Formula & Symmetry & System & Method & Remark & Result \\
\hline
Ir2CoPtGe4Si4 & P2/m, No. 10 & - & mBEEF & - & DOS within ~0.4 eV of E_F 0.284 states/eV per atom; enthalpy of mixing ΔH_mix from the R-3m end members IrPtGe2Si2 and IrCoGe2Si2 3.557 meV per atom \\
La2Cu7AgSi4 & Cm & - & PBEsol & - & atomic volume 15.7 Å3/atom \\
Sn7Ge4Si & P3m1, No. 156 & point defect Vac_Ge^{×} (site 3 of 4), supercell size: 36 atoms, reference: pure elements & PBEsol & - & E_f 1.51 eV \\
Zr3B4 & Immm, No. 71 & - & vdW-DF3-opt2 & - & DOS within ~0.4 eV of E_F 0.450 states/eV per atom \\
Mn2GeBr6 & C2/m, No. 12 & 2D form, 1L & r2SCAN+rVV10 & - & formation energy from the elements -1.16 eV/atom \\
(110) Pb2HgO2Cl2 surface & C2/m, No. 12 & film 7.3 angstroms in thickness & HSE06 & - & calculated minimum direct energy gap 4.117 eV \\
TiNb & Pm-3m, No. 221 & - & PBEsol & - & DOS within ~0.2 eV of E_F 1.917 states/eV per atom; average Fermi velocity 3.941 10⁵ m/s \\
CaPd2Zn2 & I4/mmm, No. 139 & - & BEEF-vdW & doubtful: it includes the strain energy of another functional's geometry & formation energy from the elements -0.55 eV/atom \\
(11-20) V2IrC surface & P6_3/mmc, No. 194 & film 7.1 angstroms in thickness & PBEsol & - & calculated E_g 0.00 eV \\
Ba2MgH6 & Fm-3m & (111) surface, 13.8 Å film & PBEsol & - & specific surface energy 0.31 J/m^2 \\
β-Ni2P2O7 & - & point defect Vac_O^{×} (site 3 of 3), 33-atom supercell & r2SCAN+rVV10 & not the ground state & net spin magnetic moment per cell 12 μ_B; maximum local spin moment 1.745 μ_B \\
Ga4Al6P5Sb5 & Cm, No. 8 & point defect As_P (site 4 of 5), 20% As doping & HSE06 & - & unit cell dimension a 33.77 Å; lattice parameter b 4.134 Å; unit cell dimension c 7.147 Å; ⟨d_NN⟩ (dopant site, 4-fold coordination) 2.486 Å; ΔV_atom/V_atom 1.171 % \\
SrMgCu2Ga2 & C2/m, No. 12 & point defect Zn_Mg, 1-in-4 replacement & r2SCAN & - & substitution energy 0.41 eV \\
(010) Mg3SeTe2 surface & Cc, No. 9 & film 6.7 angstroms in thickness & HSE06 & - & mean nearest-neighbour distance 2.592 Å; distance between the top and bottom atomic planes of the slab 4.961 Å; minimum nearest-neighbour distance 2.502 Å \\
(100) Ti2Ni2Ga surface & P4/mbm, No. 127 & film 10.0 angstroms in thickness & MACE-MPA-0 (machine-learned potential) & - & specific surface energy 1.97 J/m^2 \\
La2Ni2Zn & Immm, No. 71 & point defect Vac_La^{×}, supercell size: 30 atoms, reference: pure elements & r2SCAN+rVV10+SOC & doubtful: it includes the strain energy of another functional's geometry & E_f 2.14 eV \\